First-principles data

crystal & space group & method & result \\
\hline
HfZrMnSi2 & C2/m & r²SCAN & elastic constant (C11) 236 GPa; elastic constant (C12) 87.8 GPa; elastic constant (C13) 75.4 GPa; elastic constant (C22) 209 GPa; elastic constant (C23) 90.6 GPa; elastic constant (C33) 293 GPa \\
Nb$_3$WB$_4$ & Pm & r²SCAN & elastic constant (C44) 262 GPa; elastic constant (C55) 208 GPa; elastic constant (C66) 208 GPa; elastic constant (C15) 14.2 GPa; elastic constant (C25) -4.4 GPa; elastic constant (C35) -1.7 GPa \\
C20H18N2O6 & P-1 & r2SCAN+rVV10 & elastic constant (C24) -1.4 GPa; elastic constant (C25) -2.2 GPa; elastic constant (C26) 5.1 GPa; elastic constant (C34) -9.2 GPa; elastic constant (C35) -4.2 GPa; elastic constant (C36) 6.9 GPa \\
Cu$_3$ZnGe & R$\bar{3}$m & r²SCAN & elastic constant (C11) 185 GPa; elastic constant (C12) 96.9 GPa; elastic constant (C13) 56.0 GPa; elastic constant (C33) 203 GPa; elastic constant (C44) 47.4 GPa; elastic constant (C14) -9.1 GPa \\